Simulation summary

crystal; case; theory; remark; result
the aqueous cleavage of the Si-Si bond of Si(OSiH3)3-SiH3 (a cluster model of silicon under its native oxide) by water; 3 further explicit waters, in pure water, associative path; LC-ωPBE-D3(BJ)/SMD//B3LYP-D4; this method missed its lab check; "overall free-energy barrier ΔG‡ (25 °C, largest climb from the reactants or any earlier minimum) 126.5 kJ/mol; base-10 logarithm of the per-bond Eyring rate (s⁻¹) in neat water at 25 °C -9.4"
amorphous InGaZnO4 with a low mass density of 5.53 g cm⁻³; O atom (bonded to 2 Ga and 2 Zn at 1.86 to 2.29 Å), undefected host, quenched structure no. 3; DFT-r2SCAN; "such values missed their lab check; a learned potential made the glass"; "C_Q(¹⁷O) -2.27 MHz; asymmetry parameter η of the electric field gradient tensor 0.74"